Within DFT-r2SCAN, Ag$_{14}$AuGa (space group #38) is found to have an electronic density of states N(E$_{F}$) with SO coupling of 0.25 per eV per atom.

Zr4W3 (space group P6/mmm) was studied in DFT-r2SCAN, where its electronic density of states N(E$_{F}$) with SO coupling equals 0.81 per eV per atom and its cohesive energy E$_{c}$ including the spin-orbit interaction equals 6.41 eV/atom.

Within DFT-r2SCAN, AcNiZn (space group #187) is found to have an electronic density of states N(E$_{F}$) with SO coupling of 0.56 per eV per atom.

Within DFT-r2SCAN, Ta$_{2}$RhAu (space group #99) is found to have an electronic density of states N(E$_{F}$) with SO coupling of 0.55 per eV per atom.

Within DFT-r2SCAN, ScMgHf$_{2}$ (space group #99) is found to have an electronic density of states N(E$_{F}$) with SO coupling of 0.73 per eV per atom and a cohesive energy E$_{c}$ including the spin-orbit interaction of 4.42 eV/atom.

Within DFT-r2SCAN, Hf$_{3}$Zr$_{2}$NbN$_{6}$ (space group #12) is found to have an electronic density of states N(E$_{F}$) with SO coupling of 0.28 per eV per atom and a cohesive energy E$_{c}$ including the spin-orbit interaction of 7.15 eV/atom.

Within r2SCAN+rVV10, Au$_{5}$Bi$_{6}$ (space group #12) is found to have an electronic density of states N(E$_{F}$) with SO coupling of 0.39 per eV per atom.

Within DFT-r2SCAN, Ca$_{8}$LaPt$_{6}$ (space group #148) is found to have an electronic density of states N(E$_{F}$) with SO coupling of 0.35 per eV per atom and a cohesive energy E$_{c}$ including the spin-orbit interaction of 4.29 eV/atom.

Sc2Zr2Ir3 (space group R-3m) was studied in DFT-r2SCAN, where its electronic density of states N(E$_{F}$) with SO coupling equals 0.36 per eV per atom and its cohesive energy E$_{c}$ including the spin-orbit interaction equals 6.45 eV/atom.

Within DFT-r2SCAN, Ca2Ir2GaSi (space group P4mm) is found to have an electronic density of states N(E$_{F}$) with SO coupling of 0.43 per eV per atom.

Zr$_{3}$IrGa$_{3}$Ge$_{2}$ (space group #189) was studied in DFT-r2SCAN, where its electronic density of states N(E$_{F}$) with SO coupling equals 0.59 per eV per atom.

Within DFT-r2SCAN, Na2CeAu2Se4 (space group C2/m) is found to have an electronic density of states N(E$_{F}$) with SO coupling of 0.65 per eV per atom.

Cu$_{3}$Au$_{8}$Al$_{2}$ (space group #12) was studied in DFT-r2SCAN, where its electronic density of states N(E$_{F}$) with SO coupling equals 0.34 per eV per atom.

Within DFT-r2SCAN, La$_{2}$Ir$_{3}$AuAs$_{4}$ (space group #115) is found to have an electronic density of states N(E$_{F}$) with SO coupling of 0.46 per eV per atom.

Ca$_{8}$AuSn$_{2}$ (space group #12) was studied in DFT-r2SCAN, where its electronic density of states N(E$_{F}$) with SO coupling equals 0.39 per eV per atom.

Within DFT-r2SCAN, MgIr4ZnGa2 (space group P4/mmm) is found to have an electronic density of states N(E$_{F}$) with SO coupling of 0.24 per eV per atom.

Within DFT-r2SCAN, Ca3Pt4Ga7 (space group C2/m) is found to have an electronic density of states N(E$_{F}$) with SO coupling of 0.34 per eV per atom.

Within r2SCAN+U, Ba$_{2}$CuPtO$_{6}$ (space group #164) is found to have an electronic density of states N(E$_{F}$) with SO coupling of 0.17 per eV per atom.

La$_{6}$Sb$_{3}$AsP$_{2}$ (space group #12) was studied in r2SCAN+rVV10, where its electronic density of states N(E$_{F}$) with SO coupling equals 0.09 per eV per atom.

Within DFT-r2SCAN, Na2MnPuSe4 (space group P2/m) is found to have an electronic density of states N(E$_{F}$) with SO coupling of 0.25 per eV per atom.

Within DFT-r2SCAN, Au$_{8}$InGe$_{2}$ (space group #12) is found to have an electronic density of states N(E$_{F}$) with SO coupling of 0.28 per eV per atom.

Pt$_{12}$InSb$_{3}$ (space group #42) was studied in DFT-r2SCAN, where its electronic density of states N(E$_{F}$) with SO coupling equals 0.34 per eV per atom.

LaMg$_{8}$Sb$_{6}$ (space group #148) was studied in r2SCAN+rVV10, where its electronic density of states N(E$_{F}$) with SO coupling equals 0.19 per eV per atom.

Within r2SCAN+rVV10, K2YPaS4 (space group P2/m) is found to have an electronic density of states N(E$_{F}$) with SO coupling of 0.30 per eV per atom.